{"compound": "tellurium", "space_group": "Pm-3m, #221", "system": "starting from the R-3m structure", "method": "DFT (LDA)", "mean density of states in a window of roughly ±0.4 eV centred on EF [states/eV per atom]": 0.571, "energy relative to the Pm-3m phase [meV per atom]": 0.00}